cubic Pd5Sr [#216]; HSE06; density of states within about 0.2 eV of the Fermi level 0.607 states/eV per atom; shear modulus (Hill average) 33.44 GPa; Young's modulus (Hill average) 91.02 GPa; elastic constant C11 144.9 GPa; elastic constant C12 91.12 GPa; elastic constant C44 38.70 GPa
trigonal Co5Ni3Pt2 [#156]; BEEF-vdW; density of states within about 0.2 eV of the Fermi level 1.152 states/eV per atom; spin polarisation near the Fermi level -72.25 %; largest spin moment on one atom 1.901 μB
monoclinic CuZr [#8]; r²SCAN; density of states within about 0.2 eV of the Fermi level 0.888 states/eV per atom
hexagonal GaHgLa [#194]; HSE06; density of states within about 0.2 eV of the Fermi level 0.472 states/eV per atom